DFT results

Ni3Pt4Cu (space group P4/mmm) (under uniaxial strain of +1% in the [001] direction) was studied in PBEsol, where its magnetization M equals 0.40 μ_B/atom. Within r2SCAN-L, SrCd2YTe4 (space group Imma) (Imma-type order, 46% pairs of dissimilar atoms) (remark: doubtful: it includes the strain energy of another functional's geometry) is found to have a total-energy difference E − E(ordered P2/m) of 0.250 meV/atom. K2HgSiTe4 (space group P4_2/mcm) (P-42m-type order, 0% pairs of dissimilar atoms) was studied in SevenNet-0 (machine-learned potential), where its mean atomic volume equals 33.7 Å³ per atom. Within r2SCAN, ordered GeTe0.5S1.5 (space group C2) (under uniaxial strain of +1% in the [010] direction) (remark: doubtful) is found to have a directional harmonic mean hole mass ⟨1/m_h*⟩⁻¹ of 1.412 m_e. PtNi2Pb4 (space group R-3m) was studied in optB88-vdW, where its DOS within ~0.2 eV of E_F equals 0.483 states/eV per atom. Within r2SCAN, PdCo2Si4 (space group R-3m) is found to have a density ρ of 5.988 g/cm3, an avg. NN distance r_NN of 2.322 angstrom, an a-axis lattice constant of 3.600 angstrom, a c of 24.95 angstrom and an average nearest-neighbor distance at the 8-coordinate Co site of 2.326 angstrom. Within vdW-DF2, Ca4TiSiO8 (space group Cmmm) (remark: doubtful) is found to have an electron band mass of 1.18 m_e. Mg5FeNi2O8 (space group P4/mmm) was studied in r2SCAN (remark: not the ground state), where its C13 equals 111.2 GPa, its C33 equals 339.0 GPa, its C44 equals 107.5 GPa, its largest atomic spin magnetic moment equals 3.644 μ_B, its isotropic Poisson ratio (VRH) equals 0.254 and its longitudinal acoustic velocity (polycrystalline average) equals 8.306 km/s. Within PBEsol, Ni5SnAs2 (space group Immm) is found to have a lowest optical phonon frequency at Γ (imaginary shown as negative) of 77.06 cm-1. Ca2ZnO3 (space group P-3m1) was studied in PBEsol+D3(BJ), where its bulk modulus equals 147 GPa. Within HSE06, rock salt lead telluride is found to have a calculated electronic band gap of 1.22 eV. In the lab, it shows a band gap of 0.29 eV (cubic, 300 K). K2Ba2SbBi (space group P4mm) was studied in CAM-B3LYP, where its calculated min. direct gap equals 3.426 eV.